First-principles data

compound, symmetry, system, functional, remark, ΔE relative to I4/mmm [meV atom⁻¹]
vanadium oxide (VO2), #225, -, revPBE, doubtful: it includes the strain energy of another functional's geometry, 435.0
CaC2, P-1, started as P-1 (form 2), WC, doubtful: it includes the strain energy of another functional's geometry, 9.21